Computed values

MS2 run on In6AlGaN8 (Cm) (remark: doubtful: it includes the strain energy of another functional's geometry) finished: excess enthalpy over a mechanical mixture of Cm In3GaN4 and Cm In3AlN4 = 0.606 meV per atom